Task: estimate the BEEF-vdW, on RPBE's structures result for a (131)-oriented As<sub>3</sub>Co<sub>2</sub>Mn<sub>3</sub>Rh surface (Amm2).
Answer: adsorption energy of O by BEEF-vdW -0.54 eV, adsorption energy of N by BEEF-vdW -0.26 eV and adsorption energy of N less that of O by BEEF-vdW 0.28 eV

Q: What does BEEF-vdW, on RPBE's structures give for the (100) surface of Zr8N5 (P-4m2)?
A: The adsorption energy of O by BEEF-vdW is -3.24 eV.